Simulation summary

SrCa₂LaIr in P4/mmm | DFT (r2SCAN) | density 4.48 g/cm^3 | energy relative to competing phases 29 meV/atom | cohesive energy (E_coh) 3.73 eV per atom | N(E_F) 0.71 per eV per atom
CsPrCuTe₃ in Cmcm, (152) face | r2SCAN+rVV10 | vacuum work function 4.47 eV